Formula  Case  Functional  Remark  Result
V_O near the Al2O3/GaN(0001) interface  3.1 Å into amorphous Al2O3 from interface 1 (Ga face, (0001), of GaN), site bonded to 3 Al  TASK  one site in one model; a metastable level in HSE06; the same calculation in HSE06 missed its lab check  (+1/0) charge transition level above the VBM of GaN 2.20 eV
O vacancy with added F near the interface of SiO2 on the polar faces of GaN  0.7 Å deep in a-SiO2 on Ga-face GaN (0001), interface 1  HISS  one site in one model; one charge is only metastable; the same calculation in HSE06 missed its lab check  (0/-1) charge transition level above the VBM of GaN 4.11 eV
H interstitial near Si3N4 on both polar faces of GaN  within amorphous Si3N4, 1.8 Å from interface 2, where it meets the (000-1) nitrogen face of GaN, attached to 1 N at charge +1 versus 1 Si at charge -1  HISS  one site in one model; its depth differs with its charge; the same calculation in HSE06 missed its lab check  (+1/-1) charge transition level above the VBM of GaN 3.90 eV